Task: estimate the DFT (r2SCAN) result for trigonal BaZnSnF6 (P3).
Answer: elastic constant C15 3.5 GPa

Q: What does DFT (r2SCAN) give for trigonal ZnGeTeO6 (P312) (temp. 600 K)?
A: The phonon frequency at 50% of cumulative κ_lat (grain size 100 nm) is 95 1/cm and the phonon frequency at 90% of cumulative κ_lat (grain size 100 nm) is 374 1/cm.

Task: estimate the hybrid DFT (HSE06) result for orthorhombic bismuth fluoride.
Answer: high-frequency relative permittivity 3.28, refractive index 1.81, linear birefringence 0.065, sub-gap reflectivity R 0.083 and αe 5.73 Å³ per formula unit
As measured, BiF3 (phase not stated) has a refractive index of 1.74 (at 589 nm).

Task: estimate the HSE06+SOC result for electrons as charge carriers in rhombohedral HgIn4As4Se (R3m).
Answer: largest ratio of power factor to scattering time at 300 K 0.56 ×10¹⁰ W/(m K² s), largest ratio of power factor to scattering time at 600 K 1.6 ×10¹⁰ W/(m K² s) and largest ratio of power factor to scattering time at 900 K 3.3 ×10¹⁰ W/(m K² s)